First-principles data

Crystal; Theory; Spacing [Å]
TiN(001) bonded to Si-terminated X1 oxyorthosilicate-structured La2SiO5(010); r2SCAN+rVV10; 1.95
Pt(111) bonded to scheelite-structured BaWO4(001); r2SCAN+rVV10; 2.26
Tl(0001) bonded to rock salt-structured LiF(001); r2SCAN+rVV10; 3.27
Ni(001) bonded to bixbyite-structured Y2O3(110); r2SCAN+rVV10; 1.92
W(110) bonded to ZrO2-terminated cubic perovskite-structured BaZrO3(001); r2SCAN+rVV10; 1.76
Ti(0001) bonded to rock salt-structured NaF(001); r2SCAN+rVV10; 2.47
Os(0001) bonded to TaN(001) (rock salt type); r2SCAN+rVV10; 2.26
Mo(110) bonded to ZrO2(001) (baddeleyite type); r2SCAN+rVV10; 1.53
Rh(001) bonded to wolframite-structured InTaO4(010); r2SCAN+rVV10; 1.97
Ni(111) bonded to lithium niobate-structured LiNbO3(11−20); r2SCAN+rVV10; 1.38
Cr(110) bonded to lithium niobate-structured LiNbO3(11−20); r2SCAN+rVV10; 1.29
In(101) bonded to thortveitite-structured Sc2Si2O7(110); r2SCAN+rVV10; 2.60
CuZn(110) bonded to X2 oxyorthosilicate-structured Y2SiO5(001); r2SCAN+rVV10; 2.44
Pt(001) bonded to Ca-terminated orthorhombic perovskite-structured CaSnO3(010); r2SCAN+rVV10; 2.41
Ni(111) bonded to monoclinic tungsten trioxide-structured WO3(−101); r2SCAN+rVV10; 1.33
Cd(0001) bonded to scheelite-structured SrMoO4(001); r2SCAN+rVV10; 2.73
Nb(110) on SrF2(111) (fluorite structure); r2SCAN+rVV10; 2.37
Cr(110) bonded to Al2O3(100) (β-gallia type); r2SCAN+rVV10; 2.45
Ni(001) bonded to Hf-terminated orthorhombic perovskite-structured SrHfO3(101); r2SCAN+rVV10; 2.02
Ta(110) bonded to rock salt-structured NaF(110); r2SCAN+rVV10; 2.44
Cu(111) on CaO(110) (rock salt structure); r2SCAN+rVV10; 2.30
Cd(0001) bonded to rock salt-structured LiF(110); r2SCAN+rVV10; 2.88
Re(0001) on HfSiO4(100) (zircon structure); r2SCAN+rVV10; 2.08
Pt(001) bonded to rock salt-structured SrO(001); r2SCAN+rVV10; 2.48